Simulation summary

crystal & space group & method & ΔE$_{f}$ [eV atom⁻¹] \\
\hline
Ca2AlNbO6 & Fm-3m & vdW-DF-cx & -3.25 \\